At the HSE06 on r2SCAN geometries level, an O atom (bonded to 1 In, 1 Ga and 1 Zn at 1.84 to 2.11 Å) in a-InGaZnO$_{4}$ (cooling rate 270 K/ps) (no defects, quench #1) (remark: such values missed their lab check; a learned potential made the glass) shows an oxygen-17 quadrupolar coupling C_Q of -4.48 MHz.